Computed values

EuRbP2O7 (No. 160) / DFT-r2SCAN (remark: the magnetic order is undecided) / maximum magnetic moment on an individual atom 5.92 μB / magnetic polarization J 0.37 T / E(lowest non-FM order) − E(FM) 0.0 meV per magnetic atom
Fe2Li3As3O8 (No. 6) / r²SCAN+U / maximum magnetic moment on an individual atom 3.42 μB / magnetic polarization J 0.00 T / E(lowest non-FM order) − E(FM) -10 meV per magnetic atom